formula; system; functional; remark; binding energy E_b of the nitrogen 1s level with respect to the vacuum level of the surface without adsorbates (calibrated to one measured line) [eV]; N 1s binding energy shift relative to the substrate peak [eV]; initial-state component of the N 1s binding energy shift with respect to the substrate line [eV]; final-state component of the N 1s CLS (referenced to the substrate line) [eV]
β-Si3N4(0001) termination carrying 6.0 NH2 + 6.0 NH per nm²; "N atom (in C2H7NSi; bonded to 2 C and Si) of the adsorbed product of the step N-SiH(NMe2)2* + H → N-SiH(NMe2)* + HNMe2 (earlier: SiH(NMe2)3 binds at N-H and loses NMe2 as HNMe2), at a coverage of 0.67/nm²"; r2SCAN ΔSCF on r2SCAN+rVV10 geometries; "its lab check passed, but had no case like this; the product may have lower forms"; 402.75; 2.33; 1.77; 0.56